First-principles data

O3 adsorbed on fluorinated MgO(111), with 13.1 bridging F per nm², coverage 1.09 per nm², intact; r2SCAN+rVV10; shortest nonbonded O···Mg distance between adsorbate O and surface Mg: 3.55 Å; largest adsorption-induced change in O-O bond length: 0.001 Å